When tetragonal scheelite LuNbO4 is calculated with DSH+SOC, the computed minimum direct band gap is 6.776 eV.
We ran optPBE-vdW on monoclinic W4CuAgGa2 (space group Pm) ((001)-plane biaxial strain: +3%, cell clamped out of plane) and found that its computed energy band gap is 0.00 eV.
We ran r2SCAN meta-GGA on Li3LaAg4 (space group R-3m) and found that its ΔHf is -0.19 eV atom⁻¹.
When Hf2MoCo6Al3 (space group P4/mmm) is calculated with mBEEF (remark: doubtful), the total magnetic moment per atom is 0.46 μB per atom.